First-principles data

formula; space group; system; method; remark; result
Ca2CuO3; #71; F_O (next to 2 Cu), 1 out of 15; r2SCAN; doubtful: the average over energy may be far from the value at the Fermi level itself, and can even change the other way; density of states within about 0.4 eV of the Fermi energy 0.152 states/eV per atom
Nb2PtRh5; #123; distant pair; r2SCAN+SOC; doubtful: the average over energy may be far from the value at the Fermi level itself, and can even change the other way; density of states within about 0.4 eV of the Fermi energy 0.572 states/eV per atom
CaMg6Cu6; #12; -; LDA; -; density of states within about 0.4 eV of the Fermi energy 0.418 states/eV per atom
ZrCrB; #129; neutral V_Zr, supercell of 24 atoms; HSE03; -; "density of states within about 0.4 eV of the Fermi energy 0.443 states/eV per atom; degree of spin polarisation around E_F 1.43 %; maximum spin magnetic moment on a single atom 0.212 μ_B"
La4RhPtTe2; P2/m; neutral Rh-on-Te antisite (site 1 of 2), 32-atom cell; HISS; -; density of states within about 0.4 eV of the Fermi energy 0.490 states/eV per atom
MnRhAs; #186; neutral Mn_Rh, supercell of 36 atoms; r2SCAN; -; "density of states within about 0.4 eV of the Fermi energy 0.419 states/eV per atom; degree of spin polarisation around E_F 13.24 %; net spin magnetisation per cell 47.74 μ_B; maximum spin magnetic moment on a single atom 3.976 μ_B"
CaCu2O3; #59; Pb_Cu, 1 out of 16; BEEF-vdW; -; density of states within about 0.4 eV of the Fermi energy 0.298 states/eV per atom
YCu4Ga8; #12; neutral V_Cu, supercell of 26 atoms; HISS; -; density of states within about 0.4 eV of the Fermi energy 0.236 states/eV per atom